Compound & Space group & System & Functional & Remark & Result \\
\hline
Pd & Fm-3m & - & LDA (VWN) & - & density of states within about 0.4 eV of the Fermi level 1.761 states/eV per atom \\
molybdenum phosphide (MoP) & P$\bar{6}$m2 & (10$\bar{1}$0) biaxial strain, ε = +3% & vdW-DF & - & density of states within about 0.2 eV of the Fermi level 0.452 states/eV per atom; mean Fermi velocity 5.443 10⁵ m/s; Drude plasma energy (mean over directions) 4.963 eV; resistivity times mean free path, ρλ (mean over directions) 11.95 10⁻¹⁶ Ω m²; energy relative to the unstrained cell 32.93 meV/atom; mean in-plane stress, positive in tension 11.06 GPa \\
211 MAX phase Ti$_{2}$AlC & - & (0001) biaxial strain, ε = +0.75% & WC & - & density of states within about 0.2 eV of the Fermi level 0.338 states/eV per atom \\
hcp titanium & - & - & LDA & - & density of states within about 0.2 eV of the Fermi level 1.048 states/eV per atom \\
rutile iridium dioxide & - & (001) biaxial strain, ε = -2.4% & LDA & - & density of states within about 0.2 eV of the Fermi level 0.440 states/eV per atom \\
GeSiC$_{2}$ & P$\bar{4}$m2 & - & PBEsol on HSE06 bands+SOC & doubtful & electron mobility at 300 K (mean over directions) 1332 cm²/(V s); electron mobility at 300 K (in the basal plane) 1004 cm²/(V s); electron mobility at 300 K (across the stress, on average) 1004 cm²/(V s); hole mobility at 300 K (mean over directions) 375.6 cm²/(V s); hole mobility at 300 K (in the basal plane) 379.1 cm²/(V s); hole mobility at 300 K (along c) 368.6 cm²/(V s) \\
fluorite-type PtAl2 & Fm-3m & on the lattice of PtGa2 & r2SCAN & - & phonon-limited resistivity at 300 K 7.1 μΩ cm \\
germania (GeO$_{2}$) & I4$_{1}$/amd & - & PW91 & doubtful: it includes the strain energy of another functional's geometry & energy relative to the rutile structure 73.90 meV/atom \\